Calculations on monoclinic CsTaI₆ (C2/c) with HSE06 yield a calculated band gap of 1.6 eV. With G0W0 with spin-orbit coupling, we obtain for orthorhombic Zn₃As₂O₆ (Pbam) a calculated band gap of 5.9 eV. With DD-r²SCANH with spin-orbit coupling, we obtain for cubic In₂₆AlP₂₇ (F4̄3m) a calculated band gap of 1.6 eV. Calculations on Rb3PbF6 (P21/c) with r2SCAN yield a calculated band gap of 0.6 eV. Calculations on triclinic Zr₁₅SnO₃₂ (P1) with r²SCAN0 yield a calculated band gap of 6.6 eV. Calculations on orthorhombic AgMgGaSe₃ (C222₁) with HSE06 yield a calculated band gap of 2.0 eV. With HSE06+D3, we obtain for monoclinic (NSF₃)₁₅(PSF₃) (Cm) a calculated band gap of 5.0 eV. With B3LYP, we obtain for monoclinic Pb₈ZrTi₁₅O₄₈ (Cm) a calculated band gap of 2.5 eV. With HSE06, we obtain for cubic Ra₂HoBiO₆ (Fm3̄m) (remark: 4f levels left out) a calculated band gap of 3.4 eV. With DD-RSH-CAM with spin-orbit coupling, we obtain for Mg23Zn8SnS32 (P-42m) a calculated band gap of 2.9 eV. Calculations on Cu3SI (P21) with DD-r²SCANH with spin-orbit coupling yield a calculated band gap of 1.9 eV. Calculations on hexagonal Ba₇Hg₃₁ (P6̄m2) with r2SCAN yield a calculated band gap of 0.0 eV. With GW (G₀W₀@r²SCAN), we obtain for orthorhombic TlSmF₄ (Pnma) (remark: 4f levels left out) a calculated band gap of 6.2 eV. With r²SCAN+rVV10, we obtain for tetragonal Co₈Pt (I4/mmm) a calculated band gap of 0.0 eV. When CsF (Fm-3m) is measured, the band gap is 10.0 eV. With HSE06, we obtain for CsCl-type CsF (Pm3̄m) a calculated band gap of 8.0 eV. With PBEsol, we obtain for tetragonal InSn₂Bi (I4̄2d) a calculated band gap of 0.0 eV.